Simulation summary

According to r²SCAN, the monoclinic Mg$_2$Ir$_3$Zn$_6$(100) surface (space group C2/m, #12) (d$_{slab}$ = 8.6 Å) has a density of states within about 0.2 eV of the Fermi level of 0.451 states/eV per atom.

At the HISS level, the orthorhombic LaYIrGa(010) surface (space group Amm2, #38) (d$_{slab}$ = 6.2 Å) (remark: doubtful: it includes the strain energy of another functional's geometry) shows a surface energy of 1.03 J/m2.

According to r²SCAN, the (110) surface of Mg4Sc3Ag (space group P4/mmm) (9.8 Å film) has a surface energy of 1.08 J/m2.

At the GGA-PBEsol level, cubic PtPdCu$_2$ (space group Fm-3m, #225) shows a bulk modulus of 206 GPa.

At the BEEF-vdW level, monoclinic Cs$_4$Pb$_3$GeSb$_4$ (space group Cm, #8) (remark: doubtful: it includes the strain energy of another functional's geometry) shows an energy of mixing from CsGeSb and CsPbSb in the P63mc structure of 12.45 meV/atom.

At the HSE level, the tetragonal AlB$_2$P$_2$As(100) surface (space group I-4m2, #119) (d$_{slab}$ = 8.6 Å) shows a calculated band gap of 0.00 eV.

According to HSE, a neutral Al vacancy (site 6 of 6) in trigonal Al$_3$NP$_2$ (space group P3m1, #156) (48-atom host supercell) (remark: doubtful: the moment doesn't fit the electron count, so bands are partly filled on this k-mesh) has a calculated widest gap near the Fermi level of 0.584 eV, a calculated gap between filled and empty levels of 0.000 eV, a net spin moment of the cell of 2 μB and a largest spin moment on one atom of 0.445 μB.

According to GAM, an Au-for-Rh substitution in orthorhombic NbRhSi (space group Pnma, #62) (1-in-8 replacement) (remark: doubtful: it includes the strain energy of another functional's geometry) has a substitution energy of 2.25 eV.

According to PET-OMat-S (machine-learned potential), orthorhombic Ti$_3$MoAlCo (space group Amm2, #38) has an energy of formation of -0.30 eV/atom.

At the N12 level, Zr substituting for Nb in K2TaNbO6 (space group Cm) (1 in 4) (remark: doubtful: it includes the strain energy of another functional's geometry) shows a substitution energy of 0.35 eV.

According to SOGGA, monoclinic Ca$_2$Pd$_2$SnGe$_3$ (space group Cm, #8) has a density of states within about 0.4 eV of the Fermi level of 0.349 states/eV per atom.

At the r²SCAN+rVV10+SOC level, the (100) surface of La3GeN (space group P4/mbm) (10.5 Å film) shows a surface energy of 0.90 J/m2.

At the r²SCAN level, a neutral Rh interstitial in Ca2RuRh3Si4 (space group P-4m2) (30-atom cell) shows a density of states within about 0.4 eV of the Fermi level of 0.366 states/eV per atom.

At the r²SCAN level, monoclinic InGaAl₂NP₃ (space group Cm, #8) shows an energy of mixing from In2Al2NP3 and Ga2Al2NP3 in the P3m1 structure of -1.791 meV/atom.

According to HSE, a (100) film of FeGe2 (about 9 Å thick, with Sn for the outermost Ge) has a density of states within about 0.2 eV of the Fermi level of 0.323 states/eV per atom, a spin polarisation near the Fermi level of -11.15 % and a largest spin moment on one atom of 2.600 μB.

At the WC level, a Sn-for-Si substitution in hexagonal CaZnSi (space group P6$_3$/mmc, #194) (dopant: Sn, 25%) shows a density of states within about 0.4 eV of the Fermi level of 0.297 states/eV per atom.

At the HISS level, the (10-10) surface of beta-SrCN2 (space group R-3m) (4.6 Å film) shows a calculated smallest direct gap of 3.534 eV.

At the r²SCAN level, a neutral Rh-on-Ni antisite in LaNiRhSn2 (space group P4/nmm) (30-atom cell) shows a density of states within about 0.4 eV of the Fermi level of 0.520 states/eV per atom.

According to r²SCAN+rVV10, orthorhombic Rh$_2$Ni$_3$ (space group Immm, #71) has a volume of 12.0 Å³/atom.

At the rev-vdW-DF2 level, a two-dimensional crystal of trigonal Ge$_2$Bi$_2$Se$_5$ (space group P-3m1, #164) (1 monolayer) shows an ionization energy of 5.71 eV.

At the optB88-vdW level, Pb substituting for Zr in Y3Zr3TaN8 (space group R-3m) (1 in 12) shows a density of states within about 0.4 eV of the Fermi level of 0.181 states/eV per atom.

According to optB88-vdW, a neutral C vacancy in HfZrCGe (space group P-6m2) (32-atom cell) has a density of states within about 0.4 eV of the Fermi level of 0.445 states/eV per atom.

According to r²SCAN, orthorhombic Ba$_2$SrLaRuZnO$_8$ (space group Amm2, #38) has a volume of 14.8 Å³/atom.

At the SOGGA level, orthorhombic Li$_4$TeSeO$_8$ (space group P222$_1$, #17) (remark: doubtful: it includes the strain energy of another functional's geometry) shows an energy of formation of -1.50 eV/atom.